Calculated properties

ferroelectric orthorhombic hafnium oxide, substitutional Al impurity at the Hf site complexed with a substitutional Ti impurity at the Hf site (Al_Hf–Ti_Hf); PBE0 (remark: Al_Hf–Ti_Hf(-8) may not be converged; some electrons of Al_Hf–Ti_Hf(-8) may be the host's own); transition level above valence band (-3/-8): 6.38 eV
hexagonal GST-147 (#164), Sb-site vacancy (V_Sb), 2d (1/3, 2/3, z) with z = 0.15; DFT-HSE06; transition level above valence band (0/-1): 0.00 eV; transition level below conduction band (0/-1): 0.51 eV; transition level above valence band (-1/-2): 0.00 eV; transition level below conduction band (-1/-2): 0.51 eV; transition level above valence band (-2/-3): 0.00 eV; transition level below conduction band (-2/-3): 0.51 eV
ordered Mg0.75Zn0.25S (#215), antisite S on the Zn sublattice (S_Zn); r2SCAN with HSE06 band edges; transition level above valence band (+2/+1): 0.36 eV; transition level below conduction band (+2/+1): 3.74 eV; transition level above valence band (+1/0): 1.01 eV; transition level below conduction band (+1/0): 3.09 eV; transition level above valence band (0/-1): 2.34 eV; transition level below conduction band (0/-1): 1.76 eV
dicobalt carbide(010) slab (#58), terminated by Co over C; DFT-r2SCAN; moment within spheres of topmost atoms (Co): 1.39 μB